{"formula": "HgCd5Se2Te4", "sg": "P3m1", "xc": "TM", "remark": "doubtful: the gap is so narrow that the bands may be inverted", "mean electron effective mass [electron masses]": 0.05}
{"formula": "stannite Cu2CdSiTe4", "case": "+1.5% (001) biaxial strain", "xc": "DFT-LDA", "energy relative to the unstrained cell [meV/atom]": 2.368, "mean in-plane stress, positive in tension [GPa]": 0.913}
{"formula": "SrLuAuSTe2", "sg": "Cmcm", "xc": "PET-OMAD-S+D3(BJ) (machine-learned potential)", "shear modulus (Hill average) [GPa]": 33.04, "Young's modulus (Hill average) [GPa]": 82.65, "Poisson's ratio (Hill average)": 0.251, "longitudinal speed of sound in a polycrystal [km/s]": 3.437, "transverse speed of sound in a polycrystal [km/s]": 1.982, "elastic Debye temperature [K]": 225.4}
{"formula": "TaNb2Sb3", "sg": "Imm2", "case": "P = 6 GPa", "xc": "HSE06 hybrid DFT", "volume [Å³ per atom]": 20}
{"formula": "Lu2AlGaN4", "sg": "C2/m", "xc": "DD-RSH-CAM", "calculated band gap [eV]": 2.6}
{"formula": "ZrNi2P2", "sg": "I4/mmm", "xc": "DFT (PBEsol)", "resistivity at 300 K [μΩ cm]": 41}
{"formula": "Sc2TeSe3", "sg": "Cm", "xc": "DFT (PBEsol)", "density [g/cm³]": 5.704, "mean distance to the nearest neighbour [Å]": 2.661, "mean distance from Te to its 4 nearest neighbours [Å]": 2.891, "mean distance from Se to its 4 nearest neighbours [Å]": 2.771}
{"formula": "SrPdO3", "sg": "P6322", "xc": "DFT-LDA", "calculated band gap [eV]": 1.5}
{"formula": "IrRh", "sg": "R-3m", "xc": "BEEF-vdW", "density of states within about 0.4 eV of the Fermi level [states/eV per atom]": 1.295}
{"formula": "MgGe4O9", "sg": "C2", "xc": "HSE06 hybrid DFT", "mean electron effective mass [electron masses]": 0.33}
{"formula": "LaRuSi3", "sg": "I4mm", "xc": "HSE06 hybrid DFT", "volume [Å³ per atom]": 18}
{"formula": "Ba2YAsO6", "sg": "Fm-3m", "xc": "GW (G₀W₀@HSE06)", "calculated band gap [eV]": 6.3}